First-principles data

compound & system & method & remark & result \\
\hline
the aqueous oxidation of the Si-H bond of SiH(SiH3)2-H (a cluster model of silicon) by H2O2 & 3 further explicit waters, etchant at 1 mol/L, multistep oxidation & PBE0-D3(BJ)/SMD//B3LYP-D4 & this method missed its lab check & Gibbs energy barrier at 25 °C (largest rise from the reactants or any minimum reached first) 132.1 kJ/mol; log10 of the Eyring rate per bond in s⁻¹ (25 °C, 1 mol/L of etchant) -10.3 \\
single N-for-O substitution in an amorphous oxide with cation composition In:Ga:Zn = 10:1:1 & In–O bond distances of 2.07, 2.10 and 2.16 Å at this oxygen site before the defect is introduced & HISS & a learned potential made the glass; not checked against measurements, and a related check on crystals missed; one site in one model & transition level below conduction band (+1/-1) 0.54 eV; transition level above valence band (+1/-1) 2.46 eV \\